DFT results

Compound & Space group & Case & Functional & Remark & Result \\
\hline
Sb$_2$Se$_2$Te & R$\bar{3}$m, rhombohedral & - & PBE+D3(BJ) & - & calculated energy of the lowest unoccupied state relative to the highest occupied state 0.134 eV \\
BiSbSe$_3$ & R3m, rhombohedral & ultrathin sheet, 3 monolayers & PBEsol+D3(BJ) & doubtful & ionisation energy 5.15 eV \\
Li$_8$CeO$_6$ & R$\bar{3}$, rhombohedral & neutral Li vacancy (3-fold site), 30-atom supercell & LDA & - & net spin magnetic moment per cell 0.911 μB; largest local spin magnetic moment μ$_{spin}$ 0.072 μB \\
ZnAlGaSe$_4$ & I$\bar{4}$, tetragonal & Ge dopant on a Ga site, sublattice concentration 1/5 & LDA & - & net spin magnetic moment per cell 0.967 μB; largest local spin magnetic moment μ$_{spin}$ 0.167 μB \\
ScCd$_3$ & P6$_3$/mmc, hexagonal & - & SevenNet-0 (machine-learned potential) & - & formation energy -0.23 eV atom⁻¹ \\
HgZnTe$_2$ & R3m, rhombohedral & (11$\bar{2}$0) facet, film 6.7 angstroms in thickness & PBEsol & - & ionisation energy 5.07 eV \\
ZrCuSiAs & P4/nmm & (100) surface, 3.6 Å film & PBEsol & - & near-Fermi-level density of states (DOS, window half-width ≈ 0.2 eV) 0.662 states/eV per atom \\
TaNb$_3$S$_8$ & Cmmm, orthorhombic & (100) facet, film 8.5 angstroms in thickness & r²SCAN & - & specific surface energy 0.38 J m⁻² \\